Q: What does rVV10 give for C25H23NSe (C2)?
A: The average distance from the Se site to its 2 nearest neighbors is 2.004 angstrom.

Q: What does r2SCAN+D3(BJ) give for C18H10Se2 (P21/c)?
A: The average distance from the Se site to its 2 nearest neighbors is 1.887 angstrom.

Task: estimate the r2SCAN meta-GGA result for W2SrSe6 (C2/m).
Answer: average distance from the Se site to its 2 nearest neighbors 2.534 angstrom

Q: What does HSE06+D3 give for SnSe2 (P21/c)?
A: The average distance from the Se site to its 2 nearest neighbors is 2.540 angstrom.